DFT results

When hexagonal LaGe3 [P63/mmc] (on the lattice of EuGe3) is calculated with r2SCAN (remark: doubtful), the density of states within about 0.2 eV of the Fermi energy is 0.318 states/eV per atom.
We ran r2SCAN+D3(BJ) on BaSr2Ca3 [P4/mmm] (+2% biaxial strain in the (100) plane, other dimensions held) and found that its density of states within about 0.2 eV of the Fermi energy is 1.457 states/eV per atom, its strain energy Es is 3.315 meV atom⁻¹ and its mean in-plane stress σ∥ (positive = tensile) is 0.482 GPa.